When NiPd3 in P4/mmm is calculated with r²SCAN, the mean atomic volume is 14 A^3/atom.
When orthorhombic La₃ScSe₆ in Pnnm is calculated with HSE06, the calculated energy band gap is 0.9 eV.
When orthorhombic TiRuPt in Amm2 is calculated with r²SCAN, the mean atomic volume is 15 A^3/atom.
We ran r²SCAN on cubic Fe₂IrSi in F4̄3m and found that its Re(ε) at 633 nm is 3.0 and its dielectric loss factor ε″ at 633 nm wavelength is 36.
We ran r2SCAN+rVV10 on rhombohedral TlYbSe₂ in R3̄m and found that its K/μ is 1.82, its longitudinal sound velocity vL is 3.09 km s⁻¹, its vt is 1.74 km s⁻¹, its Debye-averaged speed of sound is 1.94 km s⁻¹, its Debye temperature θD is 191 K and its minimum phonon thermal conductivity is 0.40 W/(m K).
We ran r²SCAN on monoclinic BaAg₃Sn₂ in C2/m and found that its abs. cross section per particle volume (small sphere in water, 400–700 nm) is 19 μm²/μm³ and its abs. cross section per particle volume (small sphere in water, 700–1350 nm) is 7.7 μm²/μm³.
We ran r²SCAN on Ti3Rh2IrGa3 in P-62m and found that its unscreened Drude plasma frequency ħω_p is 2.68 eV, its lowest bare plasma energy over all polarisations is 1.85 eV, its energy of the lowest-lying plasmon is 13.78 eV, its total solar absorptance of an opaque surface is 49 %, its daylight transmission at 10 nm thickness is 19 % and its spectral extent of optical hyperbolicity is 0.00 eV.
When CsBiSnTe3 in P21/m is calculated with r2SCAN+rVV10, the b-axis hole effective mass is 0.35 m_e, the hole effective mass at 11° from [101] is 1.1 m_e and the hole effective mass at 3° from [101̄] is 3.4 m_e.
When triclinic Co₃TeO₈ in P1 is calculated with r2SCAN+U shifted to the HSE06 gap, the RI at 589 nm (vibration direction 30° from a) is 1.38, the real part of the refractive index at 589 nm with the electric field 30° off the b axis is 2.59 and the refractive index (589 nm, 7° from c) is 3.07.
We ran r²SCAN on orthorhombic Ca₅Pt in Pnma and found that its mean atomic volume is 35 A^3/atom.
We ran r2SCAN+rVV10 on Sb11S18 in P1 and found that its formation energy is -0.2 eV/atom.
We ran r²SCAN on rhombohedral LaGa₃(BO₃)₄ in R32 and found that its average Bader volume per La atom is 17.4 Å^3, its average Bader volume per Ga atom is 6.9 Å^3, its average Bader volume per B atom is 1.5 Å^3 and its average Bader volume per O atom is 12.8 Å^3.
When K2CeReO6 in P4mm is calculated with r2SCAN+U, the hole effective mass mh* in the (001) plane is 0.70 m_e and the hole effective mass along the c axis is 23 m_e.
We ran r²SCAN on orthorhombic Y₃Mg₂Au₃Sn in Amm2 and found that its ρ × λ (worst axis) is 38.4 ×10⁻¹⁶ Ω m².
When Na3Sc3TiS8 in R-3m is calculated with r²SCAN, the effective mass of conduction electrons within the a–b plane is 1.3 m_e and the electron effective mass along c is 5.0 m_e.
We ran r²SCAN on tetragonal Zr₄FeIr in I422 and found that its formation energy is -0.4 eV/atom.